Ca<sub>3</sub>ZrPd<sub>4</sub> (P4/mmm, no. 123) by DFT (r2SCAN) -> n(Zr 4d) per atom summed over filled states 3.0, normalized first moment of the occupied Zr 4d projected density of states about E<sub>F</sub> -2.60 eV, n(Pd 4d) per atom summed over filled states 9.5, normalized first moment of the occupied Pd 4d projected density of states about E<sub>F</sub> -3.01 eV
HfTiMnRh (P4mm, no. 99) by DFT (r2SCAN) -> n(Rh 4d) per atom summed over filled states 8.3, normalized first moment of the occupied Rh 4d projected density of states about E<sub>F</sub> -3.39 eV